Calculated properties

Within PET-OMat-S (machine-learned potential), the (001) surface of YCu3P2 in C2/m, no. 12 (19.0 Å film) is found to have a surface energy per unit area of 0.86 J m⁻². Within HSE, the (010) surface of Rb2MgZn2Se4 in C2/m, no. 12 (4.0 Å film) is found to have a surface energy per unit area of 0.35 J m⁻². The (010) surface of TiCoSi in P2_1/m, no. 11 (3.6 Å film) was studied in PBEsol+SOC, where its surface energy per unit area equals 2.59 J m⁻². Within r2SCAN+SOC, the (001) surface of Ti5TaRu6 in Immm, no. 71 (13.0 Å film) (remark: doubtful: it includes the strain energy of another functional's geometry) is found to have a surface energy per unit area of 2.68 J m⁻². Within GGA-PBEsol, the (101) surface of HfTi2Al4 in I4/mmm, no. 139 (8.3 Å film) is found to have a surface energy per unit area of 1.88 J m⁻². The (001) surface of ordered K0.5Li0.5CuCl2 in I222, no. 23 (4.0 Å film) was studied in MACE-MPA-0+D3(BJ) (machine-learned potential), where its surface energy per unit area equals 0.22 J m⁻². The (101) surface of Zr5Te4 in I4/m, no. 87 (14.3 Å film) was studied in PET-OMat-S (machine-learned potential), where its surface energy per unit area equals 1.10 J m⁻². The (110) surface of ScAuZnAl in F-43m, no. 216 (11.4 Å film) was studied in GGA-PBEsol, where its surface energy per unit area equals 1.23 J m⁻².